Ru in P63/mmc, no. 194, ordered Cr-for-Ru substitution (1 per 16 Ru sites), neutral Ru15Cr cell of symmetry P-6m2, in tension along [0001], other stresses relaxed / r2SCAN / volume change (at 1% tensile strain) 0.6 % / volume change (at 2.5% tensile strain) 1.5 % / volume change (at 5% tensile strain) 3.1 % / volume change (at 7.5% tensile strain) 4.9 % / volume change (at 10% tensile strain) 6.6 % / volume change (at 12.5% tensile strain) 8.0 %
the transition state of the gas-phase protolysis RhF6 + H2O2 → Rh(OOH)F5 + HF, doublet path / ωB97X-D3(BJ) / magnitude of the imaginary frequency 83 cm-1 / total Hirshfeld charge on the first reactant's atoms -0.39 e / net spin population on the first reactant's atoms -0.01
gaseous Sn(SiH3)4, name: tetrakis(silyl)tin / binary-encounter-Bethe (BEB) theory on Hartree-Fock orbitals with an ωB97M-V threshold (remark: this method missed its lab check) / peak total electron-impact ionization cross section 22.4 Å²
indium arsenide InAs in F-43m, no. 216, under a constant hydrostatic tension of 2 GPa, in tension along [100], other stresses relaxed, stress and strain counted from the hydrostatic state / r2SCAN / lowest phonon frequency (over a small supercell's wavevectors without the translations, negative if imaginary, at 30% tensile strain) 1.03 THz
monoclinic HfO2 in P21/c, no. 14, complex formed by Zr incorporated on the Hf sublattice and Si incorporated on the Hf sublattice, charge +1, spin 1/2, about C1 symmetry, nucleus: Hf with 7 O at 2.02 to 2.39 Å, 2.07 Å from the atom with the most spin / PBEsol on HSE06 geometries / net spin on the atom (in its Voronoi cell) -0.009 electrons
gallium arsenide GaAs, complex formed by Ga on the As site and Cu incorporated on the Ga sublattice, in its lowest form at each charge / HSEsol / lowest principal value of the elastic dipole (positive if it expands the crystal) (charge -1, Fermi level at the valence band top) -8.7 eV / middle principal value of the elastic dipole (positive if it expands the crystal) (charge -1, Fermi level at the valence band top) 0.5 eV / highest principal value of the elastic dipole (positive if it expands the crystal) (charge -1, Fermi level at the valence band top) 5.9 eV
homogeneous gas-phase protolytic reaction between RuOF3I and HI producing RuOF2I2 and HF / r2SCAN-D4//ωB97X-D3(BJ) (remark: the same calculation in ωB97M-V missed its lab check on transition metals' reaction enthalpies) / reaction enthalpy at 298 K -63.0 kJ/mol
1T-HfS2 in P-3m1, Cd on Hf's site / DD-RSH-CAM (remark: not converged with the cell's size; a charge may not be stable) / transition level above valence band (0/-1) 0.55 eV / transition level below conduction band (0/-1) 1.51 eV / transition level above valence band (-1/-2) 0.62 eV / transition level below conduction band (-1/-2) 1.45 eV
rhombohedral LaAlO3 in R-3c, Ge on Al's site / r2SCAN / Bader charge of the Ge atom (defect charge +1) 2.57 e
2×1 reconstruction of clean Si0.25Ge0.75(001), band of the rock of SiH2 bonded to C and Si (mixed with the motion of the slab's own bonds; one mode per cell) at the reacting site after the step SiH3CH3(g) → SiH2CH3* + H* (at the two atoms of one dimer (bare Si and bare Si)), 2.5 nm² cell / rev-vdW-DF2 (remark: the product may have lower forms) / harmonic wavenumber 432 cm-1
isolated (11-20)-oriented La2O3 film with 8 cation layers, taken from the hexagonal P-3m1 structure, indexed on a 3.9 × 3.9 × 6.1 Å cell, with 4 H2O taken up on each face per 41 Å² cell / r2SCAN+rVV10 (remark: not checked against measurements; some molecules are loosely bound and turn easily; sensitive to the arrangement of H) / effective coordination number in cation layer 1 (counted from the face with the higher vacuum level) 6.0 / effective coordination number in cation layer 2 (counted from the face with the higher vacuum level) 6.1 / effective coordination number in cation layer 3 (counted from the face with the higher vacuum level) 5.8 / effective coordination number in cation layer 4 (counted from the face with the higher vacuum level) 6.0 / effective coordination number in cation layer 5 (counted from the face with the higher vacuum level) 6.0 / effective coordination number in cation layer 6 (counted from the face with the higher vacuum level) 5.8
bare Al(111), ordered monolayer of the amine C4H11N (R-NH2 → RNH2*, R = butyl), 3.63 molecules per nm², 1 per cell / r2SCAN+rVV10 on rev-vdW-DF2 geometries (remark: not checked against measurements; a thicker slab binds a little more weakly) / reaction energy per molecule (from the uncoated surface and the gas, negative if favourable) -0.99 eV
Cu-Pd compound CuPd in Pm-3m, no. 221, in tension along [111], other stresses relaxed / r2SCAN (remark: past the first instability in r2SCAN) / true tensile stress (at 10% tensile strain) 14.3 GPa / true tensile stress (at 12.5% tensile strain) 15.6 GPa / true tensile stress (at 15% tensile strain) 16.4 GPa / true tensile stress (at 17.5% tensile strain) 16.8 GPa / true tensile stress (at 20% tensile strain) 16.8 GPa / true tensile stress (at 22.5% tensile strain) 16.6 GPa
amorphous form of InGaZnO4, O atom (bonded to 3 In and 1 Zn; 2.69 Å from the defect) at an O vacancy holding one H (charge -1; as H on metal; the missing O was bonded to 3 In and 1 Zn; nearest metals In at 2.1 Å, In at 2.1 Å, In at 2.4 Å, Zn at 2.4 Å and Zn at 3.0 Å) / r2SCAN (remark: not checked against measurements; a learned potential made the glass; it may ionize in a larger cell; metals trap two of the electrons, and in HSE06 such forms are almost never as stable as charge +1; without the cell's charged background, about 0.2 eV higher per unit of positive charge; with the core hole its sign may differ) / initial-state O 1s binding-energy shift (relative to its element's mean in the defect-free film) -0.14 eV / initial-state O 1s binding-energy shift (relative to the same atom without the defect) -0.01 eV
transition state of the gas-phase protolysis Ru(C2H5)Cp(CO)2 + HBr → RuCpBr(CO)2 + C2H6, singlet path, step 1 of 2 / ωB97X-D3(BJ) / Ru-C distance (bond that the reaction breaks) 2.30 Å / Ru-C Mayer bond order (bond that the reaction breaks) 0.62 / H-Br distance (bond that the reaction breaks) 1.85 Å / H-Br Mayer bond order (bond that the reaction breaks) 0.50 / Ru-Br distance (bond that the reaction forms) 3.51 Å / Ru-Br Mayer bond order (bond that the reaction forms) 0.09
Os-Al compound OsAl in Pm-3m, no. 221, vacancy-mediated migration of K, on Al's site, paired with a vacancy of Al, rich limits set by the pure elements or spontaneous vacancies, ignoring other compounds / RPBE on r2SCAN geometries (remark: the same calculation in r2SCAN missed its lab check; diffusion in real samples may be far faster) / activation energy of diffusion with equilibrium vacancies (Os-rich) 3.92 eV / activation energy of diffusion with equilibrium vacancies (Al-rich) 4.65 eV
gas-phase ion-pair formation e⁻ + Hf(iPr)Cl3 → Hf(iPr)Cl2⁺ (rearranged) + Cl⁻ + e⁻ / CCSD(T)//ωB97X-D3(BJ) (remark: not checked against measurements) / thermochemical threshold energy at 0 K 8.51 eV
Si-N cleavage reaction in the SiN_x wet etch by aqueous NH3 (model cluster Si(NH2)3-NH2), 3 further explicit waters, etchant at 1 mol/L, associative path / ωB97M-V/SMD//B3LYP-D4 (remark: this method missed its lab check; ωB97M-V's Si-N barriers are far below those from measured etch rates) / gas-phase electronic part of the Gibbs energy barrier at 25 °C 91.9 kJ/mol / continuum solvation part of the Gibbs energy barrier at 25 °C -94.3 kJ/mol / zero-point part of the Gibbs energy barrier at 25 °C 14.0 kJ/mol / thermal enthalpy part of the Gibbs energy barrier at 25 °C -8.5 kJ/mol / entropic (-TΔS) part of the Gibbs energy barrier at 25 °C 68.7 kJ/mol
a Ge vacancy near the interface of HfO2/SiO2 on Si0.75Ge0.25(001) strained to Si, 1.7 Å into the Si0.75Ge0.25 from interface 4, the lower (001) face of Si0.75Ge0.25 against SiO2, at a site bonded to 4 Si / HISS (remark: one site in one model; the defect moves or rebonds away from this site; includes a wider rearrangement of the stack; the same calculation in HSE06 missed its lab check) / effective correlation energy U (charge 0) 2.48 eV / effective correlation energy U (charge -1) -0.01 eV
an interstitial O2 molecule in amorphous Ga-Zn oxide (Ga:Zn = 5:1), charge 0, as a triplet O2 molecule, with O bonded to no metal, and O bonded to no metal / r2SCAN (remark: a learned potential made the glass) / O-O bond length 1.204 Å / highest harmonic wavenumber of the defect's atoms, with the host held 1591 cm-1 / mean Bader charge of that O -0.03 e
adsorbate-free RuO2(110), ordered monolayer of the phosphonic acid C8H19O3P (R-PO(OH)2 → RPO3H* + H*, R = octyl, H* on a surface anion), 2.55 molecules per nm², 1 per cell / r2SCAN+rVV10 on rev-vdW-DF2 geometries (remark: this kind of calculation missed its lab check; r2SCAN+rVV10's magnetism here may be an artefact; such changes were mostly too negative; without spin, though the layer may be magnetic) / change in work function on coating -0.62 eV
amorphous indium gallium oxide with an atomic In:Ga ratio of 1:2, Ga atom (neighbours O at 1.91, 1.97, 2.04, 2.09 and 2.34 Å; H at 1.65 Å; nearest metal Ga at 3.04 Å; 1.65 Å from the defect) at interstitial H (charge -1; as H on metal; nearest metals Ga at 1.7 Å, Ga at 1.9 Å, In at 3.3 Å, Ga at 3.4 Å and Ga at 3.4 Å) / r2SCAN (remark: not checked against measurements; a learned potential made the glass; usually not the lowest form at this charge; without the cell's charged background, about 0.2 eV higher per unit of positive charge; with the core hole its sign may differ) / initial-state Ga 1s binding-energy shift (relative to its element's mean in the defect-free film) -0.10 eV / initial-state Ga 1s binding-energy shift (relative to the same atom without the defect) -0.02 eV
the aqueous cleavage of the Ge-Si bond of GeH2(SiH3)-SiH3 (a cluster model of SiGe) by water, 4 further explicit waters, in pure water, an alternative to the lowest path found, direct path with no adduct / ωB97M-V/SMD//B3LYP-D4 (remark: this method missed its lab check; rough, as a constrained structure stands in for a saddle; ωB97M-V's barriers for Ge and SiGe are far above those from measured etch rates) / Gibbs energy barrier at 25 °C (largest rise from the reactants or any minimum reached first) 201.7 kJ/mol
rutile TiO2 in P42/mnm, no. 136, complex formed by an O-site vacancy and Ga incorporated on the Ti sublattice, charge +2, spin 1/2, about C1 symmetry, nucleus: Ga with 5 O at 1.84 to 2.02 Å, part of the defect, 2.02 Å from the atom with the most spin / r2SCAN on HSE06 geometries / quadrupole coupling eQVzz/h of ⁶⁹Ga 25.9 MHz / net spin on the atom (in its Voronoi cell) -0.009 electrons